{"compound": "sperrylite (PtAs₂)", "system": "gap: HSE06, wavelength: 589, thickness: 500", "method": "PBE with spin-orbit coupling, by independent particles and with the shift to HSE06's gap", "high-frequency dielectric constant in the independent-particle approximation with spin-orbit coupling": 22.28}